Simulation summary

amorphous In-Ga oxide (In:Ga = 1:2), O atom (bonded to 3 Ga; 3.17 Å from the defect) at interstitial H (charge +1; as a hydroxyl; nearest metals Ga at 2.5 Å, Ga at 2.6 Å, Ga at 2.8 Å, Ga at 2.9 Å and In at 3.1 Å)
functional: LAK on r2SCAN geometries
remark: such values missed their lab check; a learned potential made the glass; includes a lasting rearrangement of the glass
quadrupole coupling C_Q of ¹⁷O: 5.65 MHz

amorphous In-Ga oxide (In:Ga = 1:5), O atom (bonded to 1 In and 2 Ga at 1.84 to 2.13 Å), defect-free, quenched sample 5
functional: r2SCAN
remark: such values missed their lab check; a learned potential made the glass
quadrupole coupling C_Q of ¹⁷O: 5.57 MHz
field-gradient asymmetry η: 0.39

amorphous indium gallium zinc oxide with an atomic ratio of In:Ga:Zn = 2:3:1, O atom (bonded to 1 In and 2 Ga; 2.94 Å from the defect) at an O vacancy holding two H (charge +2; as one H on metal and a hydroxyl; the missing O was bonded to 1 In and 2 Ga; nearest metals Ga at 1.9 Å, In at 2.1 Å, Ga at 2.5 Å, In at 3.1 Å and Ga at 3.5 Å)
functional: r2SCAN
remark: such values missed their lab check; a learned potential made the glass
quadrupole coupling C_Q of ¹⁷O: 6.00 MHz
field-gradient asymmetry η: 0.13